Simulation summary

compound & space group & case & functional & remark & result \\
\hline
GaAlAsSb & Pmm2 & (010) surface, 10.5 Å film & HSE06 hybrid DFT & - & ionization potential 5.09 eV \\
monoclinic HfZrS₂Se₂ & P2₁/m & atomically thin sheet, 2-layer stack & rVV10 & - & ionization potential 6.00 eV \\
monoclinic AgAs₂ & P2₁/c & cadmium on the silver site (CdAg), 1 out of 8 & HSE06 hybrid DFT & - & computed widest gap near the Fermi level 0.649 eV; computed gap between filled and empty levels 0.000 eV \\
monoclinic TiMnO₄ & P2₁/c & phosphorus on the oxygen site (PO) (next to 1 Mn and 2 Ti), 1 out of 24 & HSE06 hybrid DFT & - & lattice constant a 5.637 Å; lattice constant b 4.715 Å; lattice constant c 5.442 Å; mean distance from the doped site to its 3 nearest neighbours 1.593 Å; change in volume per atom 12.21 % \\
V3W3Ge2 & R32 & (10-10) surface, 7.9 Å film & HSE06 hybrid DFT & doubtful: it includes the strain energy of another functional's geometry & surface energy 2.83 J/m² \\
Sn3Ge5C2 & Imm2 & (010) surface, 7.7 Å film & HSE06 hybrid DFT & - & work function 4.40 eV \\
monoclinic BeCd₄Te₅ & Cm & sulfur on the tellurium site (STe) (next to 1 Be), 1 out of 15 & r2SCAN meta-GGA & - & lattice constant a 7.750 Å; lattice constant b 22.40 Å; lattice constant c 4.450 Å; mean distance from the doped site to its nearest neighbour 2.093 Å; change in volume per atom -2.251 % \\
triclinic Al₂Ga₂PAs₂Sb & P1 & - & PET-OMat-S (machine-learned potential) & - & bulk modulus 61 GPa \\
(112̄0) trigonal CdZn₃S₂Te₂ surface & P3m1 & film 4.1 angstroms in thickness & r²SCAN+SOC & - & electron affinity 3.09 eV \\
cubic V₆AlSn & Pm3̄ & gallium on the aluminum site (Ga_Al), 1 out of 4 & r2SCAN meta-GGA & doubtful: the cells may be in different spin or electronic states, so their differences needn't come from the stated change & density of states within about 0.4 eV of the Fermi level 1.114 states/eV per atom \\
rhombohedral Rb₅AgAs₂ & R3̄m & - & DFT-LDA & doubtful: the gap is so narrow that the bands may be inverted & hole mass (harmonic mean over directions) 1.096 m_e \\
Nb4NiInC2 & P-6m2 & (11-20) surface, 4.7 Å film & DFT (PBEsol) & - & surface energy 2.58 J/m² \\